Within r²SCAN+rVV10, AlC4N2H4Br3 (C2/c) is found to have a calculated E<sub>g</sub> of 2.72 eV.

Within DFT-HSE06, Mn3Cr3Nb2O16 (P1) is found to have a calculated E<sub>g</sub> of 1.87 eV.

trigonal magnesium aluminate (P3m1, no. 156) was studied in DFT-HSE06, where its calculated E<sub>g</sub> equals 6.49 eV.

Within r²SCAN+rVV10, orthorhombic osmium tetrabromide (Pbca, no. 61) is found to have a calculated E<sub>g</sub> of 0.18 eV.

rhombohedral Ba<sub>3</sub>SeO<sub>6</sub> (R-3, no. 148) was studied in DFT-HSE06, where its calculated E<sub>g</sub> equals 4.67 eV.

tetragonal ScCaSb (P4/nmm, no. 129) was studied in r²SCAN+rVV10, where its calculated E<sub>g</sub> equals 0.00 eV.

HoTm2YN4 (P2/m) was studied in DFT-HSE06 (remark: 4f levels left out), where its calculated E<sub>g</sub> equals 0.99 eV.

zinc-blende gallium arsenide (F-43m, no. 216) was studied in GW (G0W0@r²SCAN), where its calculated E<sub>g</sub> equals 1.45 eV. In experiments on it, the band gap is 1.43 eV (bulk).